Computed values

compound, system, functional, result
"Pb in place of Cu at a Σ5 symmetric tilt grain boundary in FCC Cu (boundary plane (310), tilt axis [001])", "1 Pb/(0.20 nm² GB), tension ⊥ GB, T = 0 K, fixed lateral cell, 40-site bicrystal, min. width 3.6 Å, GB–GB distance 12 Å, ε vs. clean bicrystal length, tension > 0", r²SCAN, tensile stress at 0% strain -7.3 GPa; tensile stress at 3% strain -1.7 GPa; tensile stress at 6% strain 3.0 GPa; tensile stress at 9% strain 6.6 GPa; tensile stress at 12% strain 9.2 GPa; tensile stress at 15% strain 11.0 GPa
perfect crystal of bcc Mo, "0 K tensile loading normal to (112), laterally clamped and unsheared, slip excluded by the minimal cell, tension-positive convention", r²SCAN, tensile stress at 0% strain -0.1 GPa; tensile stress at 3% strain 11.5 GPa; tensile stress at 6% strain 20.5 GPa; tensile stress at 9% strain 27.5 GPa; tensile stress at 12% strain 32.7 GPa; tensile stress at 15% strain 36.4 GPa
interstitial P at the Σ9 (114)[1-10] symmetric tilt grain boundary in bcc W, "one P atom per 0.21 nm² of boundary, pulled along its normal at 0 K with the lateral lattice held, 34-site bicrystal 4.5 Å across at its narrowest with boundaries 13 Å apart, strain counted from the clean bicrystal's length, tension positive", RPBE, tensile stress at 0% strain -13.8 GPa; tensile stress at 3% strain -1.0 GPa; tensile stress at 6% strain 9.4 GPa; tensile stress at 9% strain 16.9 GPa; tensile stress at 12% strain 23.5 GPa; tensile stress at 13.5% strain 25.8 GPa
"Th in place of Ir at a Σ5 symmetric tilt grain boundary in FCC Ir (boundary plane (210), tilt axis [001])", "1 Th/(0.17 nm² GB), tension ⊥ GB, T = 0 K, fixed lateral cell, 30-site bicrystal, min. width 3.9 Å, GB–GB distance 13 Å, ε vs. clean bicrystal length, tension > 0", RPBE, tensile stress at 15.75% strain 21.4 GPa; tensile stress at 16.5% strain 18.1 GPa; tensile stress at 18% strain 16.2 GPa
Hg substituting for Al at the Σ7 (321)[-111] symmetric tilt grain boundary in fcc Al, "1 Hg/(0.30 nm² GB), tension ⊥ GB, T = 0 K, fixed lateral cell, 52-site bicrystal, min. width 4.9 Å, GB–GB distance 14 Å, ε vs. clean bicrystal length, tension > 0", r²SCAN, tensile stress at 0% strain -1.7 GPa; tensile stress at 3% strain 1.6 GPa; tensile stress at 6% strain 3.7 GPa; tensile stress at 9% strain 5.4 GPa; tensile stress at 12% strain 6.4 GPa; tensile stress at 13.5% strain 7.0 GPa
perfect crystal of fcc Rh, "0 K tensile loading normal to (111), laterally clamped and unsheared, slip excluded by the minimal cell, tension-positive convention", PBEsol, tensile stress at 18% strain 44.0 GPa; tensile stress at 21% strain 44.3 GPa; tensile stress at 21.75% strain 44.2 GPa; tensile stress at 22.5% strain 44.1 GPa; tensile stress at 24% strain 43.7 GPa; tensile stress at 27% strain 42.4 GPa